Computed values

Formula & Symmetry & Method & Remark & Bulk modulus B$_0$ [GPa] \\
\hline
Ta$_8$Pd & I4/mmm, tetragonal & PET-MAD-S 1.6 (machine-learned potential) & - & 158 \\
Nb$_4$V$_2$Cu$_3$Au & Amm2, orthorhombic & PBEsol & doubtful: it relaxed to a cell whose proportions differ from the given one's by over 8% & 188 \\